First-principles data

LC-ωPBE-D3(BJ)/SMD//B3LYP-D4 gives the aqueous cleavage of the Si-O bond of Si(OH)2F-OH by F⁻ with NH4⁺ (explicit solvation by 3 extra waters, 1 molar etchant in preassociated form, associative channel) (remark: this method missed its lab check; a structure keeps a stray imaginary mode) a Gibbs free energy of the second intermediate (adduct) relative to the separated reactants at 25 °C of 47.4 kJ mol⁻¹.

LC-ωPBE-D3(BJ)/SMD//B3LYP-D4 gives hydrolysis of the Si–N bond in the silicon nitride cluster model Si(NHSiH₃)(NH₂)₂-NH₂ by water in aqueous solution (associative mechanism, in pure water, 3 extra water molecules treated explicitly) (remark: this method missed its lab check) a Gibbs free energy of the second intermediate (adduct) relative to the separated reactants at 25 °C of -8.2 kJ mol⁻¹ and a G_rel(TS2) at 25 °C (Si–N bond rupture, isolated reactants = 0) of -3.6 kJ mol⁻¹.

r²SCAN-D4/SMD//B3LYP-D4 gives ring SiF₂O(SiH₂O)₂ (cluster model of strained SiO₂), Si-O bond of SiF₂-O, hydrolysis in water assisted by H₃PO₄ (with 3 extra explicit water molecules and 1 M etchant, via an associative route) (remark: this method missed its lab check) a Gibbs free energy of the second intermediate (adduct) relative to the separated reactants at 25 °C of 23.9 kJ mol⁻¹ and a Gibbs free energy of TS3 (Si-O bond cleavage and H transfer) relative to the separated reactants at 25 °C of 23.3 kJ mol⁻¹.

PBE0-D3(BJ)/SMD//B3LYP-D4 predicts that the reaction of H₃PO₄ with VO(OH)₂–OVO(OH)₂ (model compound for V₂O₅) that cleaves the V–O linkage in aqueous solution (3 additional explicit waters, etchant concentration 1 mol/L, via initial coordination of the entering group to the metal) (remark: this method missed its lab check; includes the metal's uptake of water; the metal may hold too few waters; forms with a further bridge, which can be much lower, were left out) has a ΔG of the second intermediate vs. separated reactants (bond intact, new ligand other than H2O on the metal, 25 °C) of 32.4 kJ mol⁻¹.